## C$_{2}$H$_{4}$N$_{4}$O$_{3}$S (space group P2$_{1}$/c)
r2SCAN+rVV10 results
valence-band separation E$_{v1}$ − E$_{v2}$: 0.05 eV

## Cd$_{2}$OS (space group Cmc2$_{1}$)
r2SCAN meta-GGA results
valence-band separation E$_{v1}$ − E$_{v2}$: 0.00 eV

## Ag$_{3}$TiF$_{7}$ (space group R3m)
r2SCAN meta-GGA results
valence-band separation E$_{v1}$ − E$_{v2}$: 0.00 eV

## RbZnI$_{3}$ (space group Cmc2$_{1}$)
r2SCAN+rVV10 results
valence-band separation E$_{v1}$ − E$_{v2}$: 0.00 eV

## Rb$_{2}$PbCl$_{2}$F$_{4}$ (space group I4/mmm)
r2SCAN+rVV10 results
valence-band separation E$_{v1}$ − E$_{v2}$: 0.00 eV

## CsLiThO$_{3}$ (space group Cmcm)
r2SCAN meta-GGA results
valence-band separation E$_{v1}$ − E$_{v2}$: 0.19 eV

## ErAsTe (space group Pnma)
r2SCAN meta-GGA results
valence-band separation E$_{v1}$ − E$_{v2}$: 0.00 eV

## boron(III) chloride (space group P6$_{3}$/m)
r2SCAN+rVV10 results
valence-band separation E$_{v1}$ − E$_{v2}$: 0.00 eV

## SnSi$_{7}$N$_{10}$ (space group Pc)
r2SCAN meta-GGA results
valence-band separation E$_{v1}$ − E$_{v2}$: 0.17 eV

## lanthanum polyphosphate (space group Cc)
r2SCAN meta-GGA results
valence-band separation E$_{v1}$ − E$_{v2}$: 0.00 eV

## AcTeF (space group P$\bar{6}$m2)
r2SCAN+rVV10 results
valence-band separation E$_{v1}$ − E$_{v2}$: 0.00 eV

## Ag$_{3}$PdSc$_{3}$O$_{8}$ (space group C2/m)
r2SCAN meta-GGA results
valence-band separation E$_{v1}$ − E$_{v2}$: 0.00 eV

## dimagnesium silicate (space group Fd$\bar{3}$m)
r2SCAN meta-GGA results
valence-band separation E$_{v1}$ − E$_{v2}$: 0.00 eV

## La$_{2}$O$_{2}$ICl (space group P4mm)
r2SCAN meta-GGA results
valence-band separation E$_{v1}$ − E$_{v2}$: 0.00 eV

## cadmium(II) oxalate (space group P2$_{1}$/c)
r2SCAN meta-GGA results
valence-band separation E$_{v1}$ − E$_{v2}$: 0.00 eV

## C$_{11}$H$_{11}$F$_{3}$N$_{2}$O$_{4}$S (space group P$\bar{1}$)
r2SCAN+rVV10 results
valence-band separation E$_{v1}$ − E$_{v2}$: 0.01 eV

## La$_{2}$SnS$_{5}$ (space group Pbam)
r2SCAN meta-GGA results
valence-band separation E$_{v1}$ − E$_{v2}$: 0.11 eV

## LaAsP (space group P21/c)
r2SCAN meta-GGA results
valence-band separation E$_{v1}$ − E$_{v2}$: 0.54 eV

## Sr3P2S8 (space group P-3m1)
r2SCAN meta-GGA results
valence-band separation E$_{v1}$ − E$_{v2}$: 0.28 eV

## Cs3Pb2F7 (space group I4/mmm)
r2SCAN meta-GGA results
valence-band separation E$_{v1}$ − E$_{v2}$: 0.48 eV

## plumbic oxide (space group I4/m)
r2SCAN meta-GGA results
valence-band separation E$_{v1}$ − E$_{v2}$: 0.00 eV

## GaF$_{2}$ (space group C2/c)
r2SCAN meta-GGA results
valence-band separation E$_{v1}$ − E$_{v2}$: 1.33 eV

## barium fluorogermanate (space group R$\bar{3}$m)
r2SCAN meta-GGA results
valence-band separation E$_{v1}$ − E$_{v2}$: 0.41 eV

## Nb$_{3}$SeIBr$_{3}$Cl$_{3}$ (space group P3m1)
r2SCAN+rVV10 results
valence-band separation E$_{v1}$ − E$_{v2}$: 0.00 eV

## SrAl$_{2}$As$_{2}$ (space group R$\bar{3}$m)
r2SCAN+rVV10 results
valence-band separation E$_{v1}$ − E$_{v2}$: 1.51 eV

## C14H8ClCuN4 (space group P2/c)
r2SCAN+rVV10 results
valence-band separation E$_{v1}$ − E$_{v2}$: 0.00 eV

## C$_{16}$H$_{16}$N$_{2}$OS (space group P$\bar{1}$)
r2SCAN+rVV10 results
valence-band separation E$_{v1}$ − E$_{v2}$: 0.02 eV

## discandium trisulfide (space group Fddd)
r2SCAN meta-GGA results
valence-band separation E$_{v1}$ − E$_{v2}$: 0.00 eV

## CsRbCl$_{2}$F$_{2}$ (space group I4mm)
r2SCAN meta-GGA results
valence-band separation E$_{v1}$ − E$_{v2}$: 0.00 eV

## In$_{7}$RhGeO$_{8}$ (space group F$\bar{4}$3m)
r2SCAN meta-GGA results
valence-band separation E$_{v1}$ − E$_{v2}$: 0.00 eV

## C18H16BrNO2 (space group P-1)
r2SCAN+rVV10 results
valence-band separation E$_{v1}$ − E$_{v2}$: 0.00 eV

## C$_{8}$H$_{10}$Cl$_{2}$O$_{4}$Pb$_{2}$ (space group P2$_{1}$/c)
r2SCAN+rVV10 results
valence-band separation E$_{v1}$ − E$_{v2}$: 0.16 eV